Calculated properties

At the r2SCAN meta-GGA level, Ag1 Al1 F6 Sr1 (space group P3̄1c) shows a m_e* of 0.63 mₑ. According to r2SCAN+U, As1 Ni1 O4 (space group I4₁md) has a m_e* of 2.60 mₑ. At the r2SCAN+U+rVV10 level, Br6 Ca1 K2 Mn1 (space group R3̄) shows a m_e* of 8.10 mₑ. At the r2SCAN meta-GGA level, Ge2 K2 O7 Sn2 (space group P3̄m1) shows a m_e* of 0.59 mₑ. At the r2SCAN+U level, Cr1 K1 O3 Rb1 (space group P1̄) shows a m_e* of 3.90 mₑ. At the r2SCAN+rVV10 level, Ga1 P3 Sr3 (space group Cmce) shows a m_e* of 0.56 mₑ. According to r2SCAN+U, NaFePO4 (space group Pnma) has a m_e* of 11.00 mₑ. At the r2SCAN+rVV10 level, C₁₁H₁₃NO (space group P2₁) shows a m_e* of 9.70 mₑ. At the r2SCAN meta-GGA level, Ba1 N2 Th1 (space group P6₃/mmc) shows a m_e* of 0.46 mₑ. According to r2SCAN meta-GGA, Ba3GeO4 (space group Pmn21) has a m_e* of 1.30 mₑ. According to r2SCAN+U, Mn1 O5 Pa1 Rb1 (space group Cc) has a m_e* of 4.80 mₑ. At the r2SCAN+rVV10 level, CH₈N₄O₄S (space group P1̄) shows a m_e* of 10.00 mₑ. At the r2SCAN meta-GGA level, huntite-type yttrium gallium borate shows a m_e* of 0.61 mₑ. According to r2SCAN+U, Mg₃Cr₂Si₃O₁₂ garnet has a m_e* of 42.00 mₑ. At the r2SCAN+rVV10 level, Br9 Ge2 K3 Sn1 (space group P3̄m1) shows a m_e* of 0.25 mₑ. At the r2SCAN+U level, Mn5 O8 (space group C2/m) shows a m_e* of 3.40 mₑ.